DFT results

Calculations on a Si atom (bonded to 1 H at 1.47 Å, 2 O at 1.62 to 1.76 Å and 1 Si at 2.31 Å; bonded to the added H; 0.2 Å into the Si from the interface) at interstitial H (charge +1; 0.5 Å into the amorphous SiO2 from the interface) in a stack of SiO₂/Si(001) (model 3) with r2SCAN ΔSCF on HSE06 geometries (remark: atoms' shifts narrowly missed their lab check; one small model of the interface; includes a wider rearrangement of the stack; the frozen core made Si's shifts 12% too large in test molecules) yield a Si 2p core-level shift relative to the same atom in the defect-free structure of 0.60 eV.